First-principles data

At the r2SCAN+D3(BJ) level, the (110) facet of SnSr2O4 [Cmce] (5.2-Å-thick slab) shows an electron affinity of 1.96 eV.

According to r2SCAN meta-GGA, the (100) facet of zircon-type VLuO4 [I41/amd] (10.5-Å-thick slab) has an electron affinity of 4.61 eV.

According to HISS, the (100) facet of PdK2S2 [Pbam] (6.8-Å-thick slab) has an electron affinity of 0.97 eV.

According to r2SCAN+rVV10, the (010) facet of SrO2 [C2/c] (7.6-Å-thick slab) has an electron affinity of 1.30 eV.

According to DFT-LDA, the (11-20) facet of ScNa2O6I [R-3] (11.0-Å-thick slab) has an electron affinity of 5.58 eV.

At the r2SCAN meta-GGA level, the (110) facet of Bi2Ba4S [C2/m] (8.9-Å-thick slab) shows an electron affinity of 1.93 eV.

At the MVS level, the (11-20) surface of YAuSi [P63mc] (4.3 Å film) shows an electron affinity of 3.75 eV.

At the DFT (PBEsol) level, a (101) film of La3Ti2N6 (about 8 Å thick (on the ordered crystal's own axes), with V for the outermost Ti) shows an electron affinity of 3.38 eV.

According to DFT (PBEsol), the (110) facet of Zn2PAt [I-42d] (6.3-Å-thick slab) has an electron affinity of 3.83 eV.

According to PBEsol+D3(BJ), the (100) facet of Al2Ga3InP6 [C2] (5.9-Å-thick slab) has an electron affinity of 4.95 eV.

According to DFT-LDA, the (100) surface of Zn3SSeTe [Imm2] (6.1 Å film) has an electron affinity of 4.06 eV.

According to DFT (PBEsol), the (100) facet of ZnSe [Pmmn] (6.0-Å-thick slab) has an electron affinity of 3.96 eV. Experimentally, ZnSe (F-43m) has an electron affinity of 3.9 eV.

At the HISS level, an ultrathin sheet of Mo2WS3Te3 [Cm] (1-layer) (remark: doubtful) shows an electron affinity of 4.86 eV.

According to DFT-LDA, the (001) facet of ZrO2 [C2/m] (13.0-Å-thick slab) has an electron affinity of 4.40 eV. Experiment gives ZrO2 (phase not stated) an electron affinity of 2.07 eV.

According to HLE16, the (11-20) facet of Zn2RbCsP2 [P-3m1] (4.1-Å-thick slab) has an electron affinity of 1.48 eV.

According to HSE06 hybrid DFT, the (001) facet of Sn2Se3 [Pnma] (7.1-Å-thick slab) has an electron affinity of 4.51 eV.

According to DFT-LDA, a (100) slab of ScNaK2F6 (~12 Å thick, outermost F replaced by H) has an electron affinity of 2.21 eV.

According to mTASK, an ultrathin sheet of Mo2SeS3 [Pm] (1-layer) (remark: doubtful) has an electron affinity of 4.04 eV.

At the PBEsol+D3(BJ) level, the (110) facet of Sn2GeSi [I-42d] (d_slab = 6.4 Å, hydrogen termination) shows an electron affinity of 3.49 eV.

According to vdW-DF2, the (11-20) surface of CuAlF6 [R-3] (4.8 Å film) has an electron affinity of 9.59 eV.

According to N12-SX, the (10-10) facet of β-Be3N2 (4.9-Å-thick slab) has an electron affinity of 1.61 eV.

At the r2SCAN+rVV10 level, the (010) facet of TiZnO3 [Cmc21] (20.5-Å-thick slab) shows an electron affinity of 3.79 eV.

At the DFT (PBEsol) level, the (001) facet of SnNa4Se4 [P-421c] (14.5-Å-thick slab) shows an electron affinity of 4.03 eV.

At the r2SCAN meta-GGA level, the (11-20) facet of SnCa2Te3 [P-3m1] (6.7-Å-thick slab) shows an electron affinity of 3.66 eV.